First-principles data

amorphous GaZnO_x (Ga/Zn = 1/1), O atom (neighbours Ga at 1.81 Å (which has 4 O), Zn at 1.87 Å (4 O), Zn at 2.07 Å (5 O); 2.63 Å from the defect) at an O vacancy (charge +2; the missing O was bonded to 2 Ga and 2 Zn; nearest metals Ga at 2.2 Å, Zn at 2.4 Å, Zn at 2.5 Å, Ga at 2.6 Å and Ga at 3.2 Å) by LAK with a full core hole on r2SCAN geometries (remark: such values missed their lab check; a learned potential made the glass) → O K-edge absorption onset shift relative to the same atom without the defect -0.67 eV, ΔE_centroid (O K-edge XAS, relative to the same atom without the defect) -0.28 eV
amorphous In-Ga-Zn-O (In:Ga:Zn = 3:1:1), 98 O atoms, defect-free, melt-quenched sample 5 by LAK on r2SCAN geometries (remark: such values missed their lab check; a learned potential made the glass) → average magnitude of the ¹⁷O quadrupole coupling constant C_Q over all O atoms 3.22 MHz, magnitude of the ¹⁷O quadrupole coupling constant C_Q averaged over the 47 atoms with 3 metal nearest neighbors 4.36 MHz, magnitude of the ¹⁷O quadrupole coupling constant C_Q averaged over the 51 atoms with 4 metal nearest neighbors 2.17 MHz
a free-standing (001) film of 6 cation layers cut from monoclinic (P21/c) Hf0.5Zr0.5O2, Hf and Zr in alternate planes, 2×1 cell, bare, doped with 2 La for Hf and 1 O vacancy per 53 Å² cell, dopants in the outermost cation layer at the face with the lower vacuum level before doping by r2SCAN on r2SCAN+rVV10 geometries (remark: not checked against measurements; includes a lasting rearrangement of the host) → ΔE_sol(La) (hex. La₂O₃ in, monoclinic HfO₂ out) -0.788 eV per La, change with doping in E_vac(high) − E_vac(low), with high and low denoting the faces as ranked before doping 1.66 eV
amorphous GaZnO_x (Ga/Zn = 1/5), Zn atom (bonded to 4 O at 1.91 to 1.99 Å), defect-free, melt-quenched sample 7 by r2SCAN with semicore states (remark: such values missed their lab check; a learned potential made the glass) → QCC C_Q for Zn-67 16.3 MHz
4H polytype of SiC (P6₃mc) with thallium substituted for 2.78% of its silicon atoms (1.3×10²¹ dopants per cm³), ordered array of neutral impurities on hexagonal (h) sites, 4 nearest-neighbor C, pure host's r2SCAN lattice, local symmetry 3m, spin-orbit coupling neglected by r²SCAN (remark: not checked against measurements; another form is close in energy, and other methods may prefer it; one dopant per cell can't show mixed charge states) → number of free carriers each dopant contributes to the host bands 0.00
amorphous In-Zn oxide (In:Zn = 1:3), O atom (of those within 4 Å) whose 1s level changes most at an O vacancy (charge 0) by LAK with a full core hole on r2SCAN geometries (remark: such values missed their lab check; a learned potential made the glass; most sites may ionize in a larger cell; some sites aren't minima in HSE06; some sites include a lasting rearrangement of the glass) → 11-site average of the K-edge NEXAFS centroid shift for O bonded to 1 In and 3 Zn, with respect to the same atom in the defect-free cell -0.01 eV, per-atom defect-induced shift of the O K-edge centroid, averaged over the 7 O sites coordinated by 4 Zn -0.06 eV
amorphous In-Ga-Zn-O (In:Ga:Zn = 4:1:1), Zn atom (neighbours O at 1.97, 2.09, 2.12 and 2.21 Å; H at 1.64 Å; nearest metal In at 2.79 Å; 1.64 Å from the defect) at interstitial H (charge -1; as H on metal; nearest metals Zn at 1.6 Å, In at 1.9 Å, Ga at 2.8 Å, In at 2.9 Å and Ga at 3.0 Å) by r²SCAN (remark: not checked against measurements; a learned potential made the glass; usually not the lowest form at this charge; includes a lasting rearrangement of the glass; without the cell's charged background, about 0.2 eV higher per unit of positive charge; with the core hole its sign may differ) → Zn 1s BE shift (initial state only) vs. mean Zn BE of the defect-free film 0.60 eV, initial-state Zn 1s core-level binding energy shift relative to the same atom in the defect-free structure 0.31 eV
gaseous MnEt(CO)4, name: tetracarbonyl(ethyl)manganese by G0W0@ωB97X-D3(BJ)//ωB97X-D3(BJ) (remark: not checked against measurements) → binding energy of the occupied level numbered 19 from the HOMO, degenerate sets counted once 19.5 eV, binding energy of the occupied level numbered 20 from the HOMO, degenerate sets counted once 20.2 eV, binding energy of the occupied level numbered 21 from the HOMO, degenerate sets counted once 24.6 eV, binding energy of the occupied level numbered 22 from the HOMO, degenerate sets counted once 34.7 eV
oxalic acid cleavage of the In-O bond in In(OH)₂(H₂O)-OIn(OH)₂(H₂O), a cluster model of In₂O₃, in aqueous solution, plus 3 explicit H2O, etchant conc. 1 M, route beginning with attachment of the incoming group to the metal by r2SCAN-D4/SMD//B3LYP-D4 (remark: this method missed its lab check; includes the metal's uptake of water; the metal may hold too few waters; forms with a further bridge, which can be much lower, were left out) → G(reactant complex) − G(separated reactants) at 25 °C -121.6 kJ mol⁻¹, Gibbs free energy of the first transition state (In-O bond formation) relative to the separated reactants at 25 °C -98.4 kJ mol⁻¹, ΔG_TS2 relative to the free reactants (In-O bond forming, T = 25 °C) -113.2 kJ mol⁻¹
amorphous In2O3, reaction In-O + H2S → In-SH + H-O of one molecule with one In-O bond, at one 2.1 Å bond picked as typical, with the attacked In bonded to 5 O, and the leaving O to 4 In at angles of 99°, 106° and 126° to the bond by PBE0-D3(BJ) on r2SCAN+rVV10 geometries (remark: the same calculation in r2SCAN+rVV10 missed its lab check on reaction energies; a learned potential made the glass; other bonds change too; the search is unsure in glasses with a metal; includes a lasting rearrangement of the glass) → energy of the product minus that of the free molecule plus the empty glass 2.34 eV
gaseous SiH2(N(CH3)2)(SCH3) by ωB97X-D3(BJ) → electric dipole magnitude 2.35 D
isolated ZnO(0001) slab of 7 cation planes built from the P6_3mc wurtzite phase, 2×2 cell, with 2 × (OH⁻ added on the positive face and H⁺ added on the negative face), doped with 1 Ga for Zn and 1 N for O per 36 Å² cell, dopants in the outermost cation layer at the polarization's negative face by r2SCAN+rVV10 (remark: not checked against measurements; sensitive to the arrangement of H) → ΔE_vac(doped) − ΔE_vac(undoped) with ΔE_vac taken as positive minus negative polar face 0.01 eV